Calculated properties

| formula | symmetry | system | method | remark | result |
|---|---|---|---|---|---|
| Ag3HF2 | P-3m1 | fixed Na3HF2 cell | HSE | doubtful | calculated minimum direct band gap 2.443 eV |
| NiPSe | Pmn21 | - | GGA-PBEsol | - | bulk modulus B0 131 GPa |
| TiNb2SiC4 | P3m1 | uniaxial strain ∥ [11-20]: +2.4% | SevenNet-l3i5 (machine-learned potential) | - | average volume per atom 13.0 Å³ per atom |
| CuTl2PSe2 | I-4m2 | - | GGA-PBEsol | - | average volume per atom 25.8 Å³ per atom |